First-principles data

unsupported 5-cation-layer (111) slab cleaved from ferroelectric o-HfO2 (Pca21), polar axis c, with 2 H2O taken up on each face per 45 Å² cell / one-shot HSE06 on r²SCAN+rVV10 orbitals and geometries (remark: not checked against measurements; includes the effect of the field from its faces' net charge) / slab energy in excess of the bulk crystal and free H2O at 0 K, divided by the total area of both surfaces 0.451 J/m2 / E_form from bulk monoclinic P21/c and free molecular H2O at 0 K 198.2 meV per cation
unsupported 8-cation-layer (011) slab cleaved from ferroelectric o-Hf0.5Zr0.5O2 (Pca21), polar axis c, Hf and Zr in alternate planes, with 4 H2O taken up on each face per 37 Å² cell / PBEsol on r²SCAN+rVV10 geometries (remark: not checked against measurements; includes the effect of the field from its faces' net charge) / slab energy in excess of the bulk crystal and free H2O at 0 K, divided by the total area of both surfaces -0.428 J/m2 / E_form from bulk monoclinic P21/c and free molecular H2O at 0 K -69.9 meV per cation
free-standing (001) slab of monoclinic (P21/c) ZrO2 with 2 cation layers, in-plane lattice relaxed, with areas as cut, bare / PBEsol on r²SCAN+rVV10 geometries (remark: not checked against measurements; the film left that phase as it relaxed, and what it became depends on the search) / slab energy in excess of the bulk crystal divided by the total area of both surfaces 0.756 J/m2 / energy with respect to the bulk monoclinic (P21/c) phase 633.5 meV per cation / absolute vacuum-level difference between the two surfaces 0.00 eV